First-principles data

According to DFT-HSE06, Cu2IBr (P-4m2, no. 115) (remark: doubtful: it includes the strain energy of another functional's geometry) has a CuBr–CuI mixing energy (F-43m endmembers as reference) of 6.718 meV/atom.